Si on Al's site next to Zn on Al's site in alpha-Al2O3 [R-3c] (charge +1, spin 1/2, about C1 symmetry, nucleus: Zn with 6 O at 1.92 to 2.24 Å, part of the defect, 2.07 Å from the atom with the most spin) was studied in PBEsol on HSE06 geometries, where its zinc-67 nuclear quadrupole coupling constant (NQCC) equals -26.8 MHz and its net spin within the atom's Voronoi cell equals 0.143 electrons. Within RPBE on r2SCAN geometries, amorphous ZrB2 with one added Li atom (relaxed from the largest voids, mean over sites) (remark: not checked against measurements; a learned potential made the glass) is found to have a solution energy referenced to bulk Li of 0.33 eV. Within RPBE//rev-vdW-DF2, the reaction Si2H6* → SiH3SiH2* + H* on Mo(321) precovered with 6.3 I per nm² (1.11 nm² cell) (remark: the layer rearranges into a higher form than its reference, and a lower one may exist; the saddle is mainly another motion than the bond's breaking) is found to have a transition-state energy referenced to the vapour-phase reactant of 0.09 eV. Within DFT (r2SCAN), an O atom (bonded to 1 In, 1 Ga and 1 Zn; 3.29 Å from the defect) at an O vacancy (charge 0; the missing O was bonded to 3 Zn; nearest metals Zn at 1.6 Å, Zn at 1.7 Å, Zn at 2.1 Å, Zn at 3.0 Å and Zn at 3.0 Å) in amorphous In-Ga-Zn oxide (In:Ga:Zn = 1:1:4) (remark: not checked against measurements; a learned potential made the glass; with the core hole its sign may differ) is found to have an O 1s BE shift (initial state only) vs. mean O BE of the defect-free film of 0.12 eV and an initial-state ΔBE(O 1s) vs. the same atom without the defect of -0.10 eV. Within HSE06 ΔSCF on r2SCAN geometries, an O atom (neighbours Zn at 1.92 Å (which has 4 O), Zn at 1.96 Å (3 O), Zn at 1.98 Å (3 O), In at 2.20 Å (5 O); 2.82 Å from the defect) at an O vacancy holding two H (charge 0; as two H on metals; the missing O was bonded to 1 Ga and 2 Zn; nearest metals Ga at 1.9 Å, Zn at 1.9 Å, Zn at 2.1 Å, Zn at 3.1 Å and Ga at 3.3 Å) in amorphous multicomponent oxide with In, Ga and Zn cations in a mole ratio of 1:1:2 (remark: not checked against measurements; a learned potential made the glass) is found to have a ΔEB(O 1s) with respect to the pristine-film O average of 0.15 eV. Within hybrid DFT (HSE06), the (Sc(Hf)–Cu(i)) defect complex in baddeleyite-type hafnium(IV) oxide (charge -1, spin 1/2, about C1 symmetry, nucleus: Sc with 7 O at 2.11 to 2.31 Å and 1 Cu at 2.58 Å, part of the defect, 2.58 Å from the atom with the most spin) (remark: transition-metal guests' couplings missed their lab check; this charge is never the stable one) is found to have an isotropic component of the ⁴⁵Sc hyperfine interaction of -2.04 MHz and an axial anisotropic part b of the scandium-45 hyperfine tensor (A∥ = a + 2b) of 0.38 MHz. Within HSE06 on r2SCAN geometries, an H atom (neighbours Zn at 1.58 Å (which has 2 O), Zn at 2.07 Å (5 O); nearest O at 2.47 and 2.55 Å) at an O vacancy holding one H (charge -1; as H on metal; the missing O was bonded to 1 In and 3 Zn; nearest metals Zn at 1.3 Å, In at 2.0 Å, Zn at 2.1 Å, Zn at 2.3 Å and Zn at 3.1 Å) in amorphous indium-zinc oxide (1:3 In:Zn) (remark: such values missed their lab check, which had only other elements; a learned potential made the glass; it may ionize in a larger cell; metals trap two of the electrons, and in HSE06 such forms are almost never as stable as charge +1) is found to have a ²H quadrupole coupling C_Q (eQV_zz/h) of 0.059 MHz and a quadrupolar asymmetry of 0.12. silicon(IV) oxide [P4_2/mnm, no. 136] (rutile-type structure, in tension along [100], other stresses relaxed) was studied in DFT (r2SCAN) (remark: not checked against measurements; in r2SCAN an instability sets in before the peak), where its engineering strain corresponding to the ideal tensile strength equals 20 %. a shorted capacitor of polar (Pca21) HfO2 (001) between Ti-ended TiN(111) electrodes (8 cation planes thick, rock-salt TiN strained to fit the film, abrupt single-domain model, polarization counted from cubic fluorite, with 1/2 O removed and 1/2 N added for each outermost cation at its top interface) was studied in RPBE on r2SCAN+rVV10 geometries (remark: not checked against measurements; a band edge is near the Fermi level in r2SCAN+rVV10, so carriers may spill into the film; electrons in the film probably pin an interface's barrier; such voltages were far off in lab checks, mostly with the wrong sign), where its V_built-in (top-electrode minus bottom-electrode electron barrier, zero electric displacement) equals -0.25 V. The (C(Si)–In(Si)) defect complex in diamond cubic elemental silicon (charge 0, spin 1/2, about Cs symmetry, nucleus: Si with 4 Si at 2.36 Å, 3.78 Å from the atom with the most spin, mean of 2 alike, the lower in isotropic coupling's size of 2 such) was studied in DD-PBE0 on HSE06 geometries (remark: the cell is far too small for this state), where its net spin within the atom's Voronoi cell equals 0.012 electrons. An isolated [2-1-10] wire in vacuum, 1.07 nm in diameter, of tantalum disilicide [P6_222, no. 180] (30 atoms per repeat, as Ta10Si20, 300 K, current along the wire) was studied in PBEsol on rescaled r2SCAN geometries (remark: not checked against measurements; partly reconstructed from the ideal cut; functionals differ widely on its moments), where its G_ball equals 2.76 G₀, its Sharvin conductance per unit cross section GSh/A equals 0.238 ×10¹⁵ S/m², its ratio of ballistic conductance per cross-sectional area to that of the bulk equals 0.635 and its relative conductivity σ/σ_bulk (constant-τ approximation, same τ for both) equals 0.224. A Sn(Al) center in wurtzite aluminium nitride (charge 0, spin 1/2, about Cs symmetry, nucleus: Al with 4 N at 1.89 to 1.90 Å, 5.22 Å from the atom with the most spin) was studied in r2SCAN on HSE06 geometries (remark: this charge is never the stable one), where its ²⁷Al nuclear quadrupole coupling constant (NQCC) equals 1.80 MHz and its net spin within the atom's Voronoi cell equals 0.003 electrons. Within DFT (r2SCAN), Mg on C's site next to Si on C's site in C [Fd-3m] (in its lowest form at each charge) is found to have a minimum principal component of the elastic dipole tensor, charge state +1, Fermi level at the valence band maximum (positive for expansion) of 14.2 eV, a second-largest principal value of the elastic dipole tensor Pij at q = +1 with the Fermi level at the valence band edge (positive sign for expansion) of 58.2 eV and a P_max(q = +1, EF = E_VBM), largest eigenvalue of the elastic dipole tensor (positive = expansion) of 62.5 eV. Within DFT-PBEsol, Ge,Ce-codoped polar orthorhombic ZrO2 (Pca2₁) with 3.12% Ge and 3.12% Ce on the cation sites (stress-free, one quasi-random Zr30GeCeO64 cell, uniform polarization reversal with oxygen crossing the cation planes, through Pbcm) (remark: not checked against measurements) is found to have a switching barrier Eb of 136.8 meV per formula unit, an energy difference between the reversed and initial states at fixed dopant positions of 1.8 meV per formula unit and a Ps along c (ΔP/2) of 71.7 μC cm⁻². A Sc(In) center in ZB indium monophosphide (charge 0, atom: In with 4 P at 2.56 Å, 4.2 Å from the defect) was studied in PBEsol ΔSCF on r2SCAN geometries (remark: such values missed their lab check, which had only other elements; one k-point can split like atoms by about 0.3 eV), where its In 3d XPS chemical shift relative to the defect-free host equals 0.00 eV. Within DFT-PBEsol, the band of the Si-N stretch of NH2 bonded to Si (2 modes per cell) at the reacting site after the step N-H* + Mo(NtBu)2(NMe2)2 → N-Mo(NtBu)2(NMe2)* + HNMe2 on β-Si3N4(0001) with 6.0 NH2 and 6.0 NH per nm² (1.5 nm² cell) (remark: not checked against measurements; the product may have lower forms; rough, from few k-points) is found to have an infrared band strength per cell, summed over the two in-plane axes of 280 km/mol. A surface Zr atom (bonded to 6 O, and to F of the adsorbate; 1.2 Å below the adsorbate-free surface's top heavy atom) beside reacted CF2 (split into CHFO (with OH from the slab, on Zr) and F (on Zr)) on hydroxylated m-ZrO2(-111) at a bridging OH coverage of 4.5 nm⁻² (coverage 0.75 per nm²) was studied in PBEsol ΔSCF on r2SCAN+rVV10 geometries (remark: its lab check passed, but had no case like this; its calibration, in a metal, may not carry over; other products may be lower; less sure for a transition metal in a compound), where its binding energy Eb of the zirconium 3d5/2 level with respect to the vacuum level of the surface without adsorbates (calibrated to one measured line) equals 186.06 eV. Within DD-PBE0 on HSE06 geometries, a S(C) center in 4H-carborundum [P6_3mc, no. 186] (4H polytype, charge +1, spin 1/2, on the hexagonal site of C, about Cs symmetry, nucleus: Si with 4 C at 1.88 to 1.90 Å, 2.72 Å from the atom with the most spin) is found to have a net spin within the atom's Voronoi cell of 0.056 electrons. gaseous MoCpCl(CO)2 (name: dicarbonylchloro(cyclopentadienyl)molybdenum) was studied in binary-encounter-Bethe (BEB) theory on G0W0 levels//ωB97X-D3(BJ) (remark: not checked against measurements; a ground state's spin is unsure), where its total electron ionization cross section at 50 eV equals 25.3 Å², its total electron ionization cross section at 70 eV equals 26.9 Å², its total electron ionization cross section at 100 eV equals 26.3 Å², its total electron ionization cross section at 200 eV equals 21.0 Å², its total electron ionization cross section at 500 eV equals 12.5 Å² and its total electron ionization cross section at 1000 eV equals 7.59 Å². SiGe (F-43m) with V replacing 3.12% of the Ge atoms (7.3×10²⁰ cm⁻³) (ordered alloy, periodic array of neutral dopants, at the undoped r2SCAN lattice, site symmetry -43m) was studied in DFT (r2SCAN) (remark: not checked against measurements), where its mean bond distance between the vanadium atom and its first neighbours equals 2.436 Å, its off-centre displacement of vanadium equals 0.00 Å, its spin magnetic moment per dopant atom equals 2.19 μB and its mean bond distance between the atom to be replaced and its first neighbours in the perfect host crystal equals 2.402 Å. the isolated-molecule (gas-phase) reaction Al(CH3CH(CH3)O)(CH3)F + HF → Al(CH3CH(CH3)O)F2 + CH4 was studied in transition-state theory with Eckart tunneling on CCSD(T)//ωB97X-D3(BJ) (remark: the same calculation in ωB97M-V missed its lab check on rates; overstated, as the saddle lies below the reactants), where its log10 of the high-pressure-limit rate constant (cm³ molecule⁻¹ s⁻¹) at 100 °C equals -12.2, its log10 of the high-pressure-limit rate constant (cm³ molecule⁻¹ s⁻¹) at 200 °C equals -12.4, its log10 of the high-pressure-limit rate constant (cm³ molecule⁻¹ s⁻¹) at 300 °C equals -12.5 and its log10 of the high-pressure-limit rate constant (cm³ molecule⁻¹ s⁻¹) at 400 °C equals -12.5. An isolated [2-1-10] wire in vacuum, 0.95 nm in diameter, of Al3Ir [P6_3/mmc, no. 194] (20 atoms per repeat, as Al15Ir5) was studied in DFT (r2SCAN) (remark: not checked against measurements), where its excess energy with respect to bulk at 0 K equals 0.674 eV atom⁻¹ and its energy relative to bulk, normalised to the nominal surface area (T = 0 K) equals 1.69 J/m². Within r2SCAN ΔSCF on HSE06 geometries, an O atom (bonded to 2 Al at 1.71 to 1.75 Å and 1 In at 2.16 Å; 2.9 Å from the defect's centre; 0.9 Å into the amorphous In3GaZn2O8 from the interface) at an O vacancy (charge +2; 1.2 Å into the amorphous Al2O3 from the interface) in a stack of a-Al2O3/a-In3GaZn2O8 stack (remark: atoms' shifts narrowly missed their lab check; one small model of the interface; includes a wider rearrangement of the stack) is found to have an O 1s binding energy shift relative to the average inside the defect-free amorphous In3GaZn2O8 of 0.94 eV. An Au(Zr) center in zirconium boride [P6/mmm, no. 191] (rich limits set by the pure elements or spontaneous vacancies, ignoring other compounds) was studied in optB86b-vdW on r2SCAN geometries (remark: not checked against measurements; may not be converged with the cell's size), where its defect formation energy of dissolved Au, Zr-rich chemical potentials, bulk Au reference equals 6.53 eV and its defect formation energy of dissolved Au, B-rich chemical potentials, bulk Au reference equals 3.37 eV.